First-principles data

With DFT-r2SCAN, we obtain for TiGe2 (titanium germanide) [Pnma] (remark: doubtful: the cells may differ in a second way, such as a distortion that only some of them made, so their differences needn't come from the stated change) a density of electronic states g(E) within roughly 0.4 eV on either side of the Fermi level of 0.311 states/eV per atom.
With DFT-PBEsol, we obtain for the W-Al compound WAl12 [Im-3] a density of electronic states g(E) within roughly 0.4 eV on either side of the Fermi level of 0.343 states/eV per atom.
With DFT-r2SCAN, we obtain for CdCr2VO6 (cadmium chromium vanadium oxide) [R3] (R3 atomic arrangement with 75% mixed pairs) (remark: doubtful: the run may have ended in a false, metastable or unconverged electronic or spin state) a density of electronic states g(E) within roughly 0.4 eV on either side of the Fermi level of 0.298 states/eV per atom and an energy relative to the R3 ordering with 100% unlike pairs of 9.644 meV atom⁻¹.
Calculations on HfTiVTa2C5 [Pm] (biaxial ε_∥ = +1.6%, (001) plane) with DFT-PBEsol yield a density of electronic states g(E) within roughly 0.4 eV on either side of the Fermi level of 0.330 states/eV per atom, an energy relative to the unstrained structure of 9.568 meV atom⁻¹ and an avg. in-plane stress (+ = tension) of 8.826 GPa.